DFT results

crystal	case	functional	SiBr height at 77.82 fs relative to its initial position [Å]	SiBr height at 91.34 fs relative to its initial position [Å]	SiBr height at 104.44 fs relative to its initial position [Å]
pristine Si(100) in the p(2×2) buckled-dimer reconstruction after an uptake of 1.7 Br atoms nm⁻²	recoil ejection of SiBr from the surface, 16.93 eV center-of-mass recoil of SiBr along the outward normal, with its Si atom 2.08 Å below the highest atom and 3 Si-Si bonds to the substrate, cell area 1.18 nm², T = 0 K, one trajectory	r2SCAN molecular dynamics	3.54	4.05	4.55